Calculated properties

Within rev-vdW-DF2, TiNF2* → TiF2* + N* on TiN(100) (N/Ti-terminated) is found to have a Ti–N distance in the transition state, breaking bond of 2.74 Å, an imaginary frequency of the transition state (magnitude, rigid slab) of 100 1/cm, a Bader charge on the adsorbate in the transition state (net) of -0.76 e and a ZPE difference between transition state and initial state of -0.04 eV.